formula & space group & system & theory & remark & result & measured \\
\hline
Cs2TlVSe4 & I-42m & -0.75% [110] uniaxial strain & HSE06 & - & V/N 36.7 A^3/atom & - \\
GaAl4N2As3 & I-4m2 & - & PET-OMat-S (machine-learned potential) & - & C44 72.07 GPa; Poisson's ratio (Hill) 0.266; calculated Vickers hardness (empirical relation) 7.913 GPa; longitudinal wave velocity of the polycrystalline aggregate 6.308 km s⁻¹; polycrystalline shear wave velocity 3.563 km s⁻¹; elastic Debye temperature θD 456.1 K & - \\
CoRhSi4 & P4/mmm & - & PET-OMAD-S (machine-learned potential) & - & elastic Debye temperature θD 446.6 K & - \\
Mg2Si2PSb3 & C2 & - & SevenNet-l3i5 (machine-learned potential) & - & enthalpy of formation -0.11 eV per atom & - \\
Ca6ZrSe8 & Fm-3m & -1.2% isotropic strain within the (111) plane & HSE06 & - & calculated band gap Eg 2.48 eV & - \\
Ga3AlAs2Sb2 & P3m1 & - & PET-OMat-S (machine-learned potential) & without LO-TO splitting & highest phonon wavenumber at q = 0 (without LO–TO splitting) 336 cm⁻¹ & - \\
GaSeI & C2/m & - & r²SCAN+D3(BJ) & - & me* 0.39 m0 & - \\
SbAuNiSn & P3m1 & - & HSE06 & - & lowest optical phonon frequency at Γ (imaginary shown as negative) 76.79 cm⁻¹ & - \\
Zr5Cr & P4/mmm & - & AM05 & - & DOS near EF (about ±0.2 eV) 1.460 states/eV per atom; spin polarization ratio near the Fermi energy -23.56 %; highest spin magnetic moment among all atomic sites 2.035 μB & - \\
MgNb2O6 & Amm2 & - & r²SCAN+D3(BJ) & doubtful & me* 1.83 m0 & - \\
RbLiWO4 & I-4 & - & r²SCAN+D3(BJ)-ATM & - & static dielectric constant κ 4.9 & - \\
rock-salt AlN & - & +3.6% [110]/[001] shear strain & r2SCAN & - & calculated band gap Eg 5.02 eV & unstrained AlN (hexagonal, P63mc): band gap = 6.28 eV (0 K) \\